{"formula": "baddeleyite-type hafnium dioxide", "case": "F-for-O substitution, charge state +1, 3-fold coordinated O site, C1 symmetry", "xc": "RPBE at r2SCAN's lattice", "average F–Hf bond length over 2 bonds to the defect F [Å]": 2.170}